Computed values

formula	space group	case	theory	remark	result
amorphous SiO2 with 4.1 OH per nm²	-	reaction O-H* + MoCl5 → O-MoCl4* + HCl, 1.45 nm² cell, gas at 10 Pa	transition-state theory on optB88-vdW//r2SCAN+rVV10	r2SCAN+rVV10 missed its lab check on sticking probabilities; a lower path may exist; one patch of a glass that a learned potential made; the slab has a lower form	base-10 logarithm of the per-site net rate in s⁻¹ at 150 °C, assuming no competing reactions 4.2; base-10 logarithm of the per-site net rate in s⁻¹ at 250 °C, assuming no competing reactions 4.1; base-10 logarithm of the per-site net rate in s⁻¹ at 350 °C, assuming no competing reactions 3.9; base-10 logarithm of the per-site net rate in s⁻¹ at 450 °C, assuming no competing reactions 3.5
homogeneous gas reaction in which MoF6 and SiCl4 swap ligands to yield MoClF5 and SiCl3F	-	-	PBE0-D3(BJ)//ωB97X-D3(BJ)	not checked against measurements	enthalpy barrier at 298 K with respect to the free reactants on the singlet potential energy surface 119.9 kJ/mol
fcc Cu symmetric tilt Σ5 (310)/[001] GB with Ru solute	-	one solute per 0.81 nm² of boundary area	DFT (PBEsol)	only its sign in r2SCAN was checked against measurements	change in ideal work of separation per segregant atom, Rice-Wang thermodynamic model, segregant remaining at its as-fractured site (negative if embrittling) 1.03 eV
In-doped zinc-blende Al0.67Sc0.33N (4.17% of cations replaced)	-	stress-free, Al30Sc16In2N48 SQS supercell, one configuration	HSE06 on r2SCAN+rVV10 geometries	not checked against measurements	VBM position with the wurtzite VBM as zero, anion-aligned -0.21 eV; shift of the conduction band minimum from its wurtzite-phase value, referenced to the anions -0.72 eV
amorphous InGaZnO4 with 6.9 OH per 100 Å² of surface	-	reaction [C4H9S]* + MoO2Cl2 → Cl* + [C4H9S]MoO2Cl at a full inhibitor layer of butanethiol (bound by BuSH + OH* → C4H9S* + H2O; 5.2 per nm²), less one molecule per cell,, surface cell area 1.16 nm², p = 10 Pa	transition-state theory on r2SCAN+rVV10	not checked against measurements; one patch of a glass that a learned potential made; the separated products may be too high; the slab has a lower form; with estimated vibrations	Ea,des of the gaseous product at 400 °C (Arrhenius) 0.77 eV; log10 of the prefactor of desorption of the gaseous product in s⁻¹ at 400 °C 18.6; common logarithm of k_des in s⁻¹ for the volatile product at 400 °C 12.9
dissociation of an isolated MnOF molecule into MnO and F⁻ upon capture of a free electron	-	-	B2GP-PLYP-D3(BJ)//ωB97X-D3(BJ)	not checked against measurements	0 K thermochemical threshold energy 1.71 eV
HCl adsorption complex on hydroxylated α-Al2O3(0001) (5.1 terminal OH/nm², 5.1 bridging OH/nm²)	-	coverage 0.73 per nm², reacted: split into Cl (unbound) and H (on O), 1 Cl-H bond opened	ωB97M-V//r2SCAN+rVV10	not checked against measurements; other products may be lower	reactive adsorption energy E_ads vs. gas-phase adsorbate (more negative = stronger binding) -1.06 eV
O vacancy near the amorphous HfO2/amorphous Al2O3 interface	-	a-Al2O3 side, 3.1 Å from interface 2, site with 3 Al nearest neighbors, Fermi level at the valence band maximum of a-HfO2, O2 molecule reference	r2SCAN meta-GGA	one site in one model; the defect moves or rebonds away from this site; not converged with the cell's size; a lower structure may be missing; not checked against measurements	formation energy (q = +2) 0.12 eV
β-silicon nitride	-	C–vacancy complex (C(N)–V(N)), charge -1, spin 1/2, on the N site with 3 Si at a mean 1.73 Å and the N site with 3 Si at a mean 1.74 Å, about Cs symmetry, nucleus: Si with 3 N at 1.75 to 1.77 Å, with the most spin	r2SCAN on HSE06 geometries	-	spin-up minus spin-down electron count in the atom's Voronoi cell 0.431 electrons
bare NiSi(010), in the setting Pnma, whose b is the shortest axis	-	surface Si atom (bonded to 4 Ni and Si, and to F and W of the adsorbate; 0.2 Å above the adsorbate-free surface's top heavy atom) beside intact adsorbed WF6, coverage 0.89 per nm²	r2SCAN+rVV10	the thin slab distorts; the surface is metastable, as it has a lower form; partly dissociated, with a bond stretched by over 18%; at best metastable, as a reacted form is lower	d_min(Si–Ni) 2.32 angstrom; longest Si–Ni bond 2.49 angstrom; bonded Si–Si distance 2.49 angstrom; interatomic distance of the Si-F bond (substrate to adsorbate) 1.83 angstrom; interatomic distance of the Si-W bond (substrate to adsorbate) 2.61 angstrom
m-ZrO2 (100) slab in vacuum (P21/c, 6 cation layers)	-	with 3 adsorbed H2O per face in a 28 Å² surface unit cell	one-shot HSE06 on r2SCAN+rVV10 orbitals and geometries	this method missed its lab check; some molecules are loosely bound and turn easily; sensitive to the arrangement of H; the k-mesh can miss a band edge	ionisation energy I from bulk Ev (mean of top and bottom faces) 7.28 eV
hafnium silicon selenide	P4/nmm	relaxed using the r2SCAN functional	DFT (PBEsol)	-	resistivity–mean free path product for transport along a, constant-λ approximation 22.7 ×10⁻¹⁶ Ω m²; ρ₀λ product along c (constant mean free path approximation) 141 ×10⁻¹⁶ Ω m²; constant-mean-free-path ρλ (harmonic mean over the three principal axes) 31.5 ×10⁻¹⁶ Ω m²